Simulation summary

Within r²SCAN, SSe2Zr2 [Immm, No. 71] is found to have a calculated band gap of 0.00 eV.

NaPbF3 (sodium lead fluoride) [R3c, No. 161] was studied in HSE, where its calculated band gap equals 5.74 eV.

the Ba-Ni-Zn compound BaNi2Zn3 [Cmcm, No. 63] was studied in r²SCAN, where its calculated band gap equals 0.00 eV.

PuMoB4 (plutonium molybdenum boride) [Pbam, No. 55] was studied in r²SCAN, where its calculated band gap equals 0.00 eV.